DFT results

Crystal & Symmetry & Theory & WF [eV] \\
\hline
OsMgY2 (100) surface & Fm-3m, No. 225 & r²SCAN+rVV10 & 3.29 \\
Ga2Th (100) surface & P4/nmm, No. 129 & DFT-PBE & 3.50 \\
PdY (211) surface & Pm-3m, No. 221 & DFT-PBE & 3.10 \\
Hg2Pd (111) surface & P4/mmm, No. 123 & DFT-r2SCAN & 4.28 \\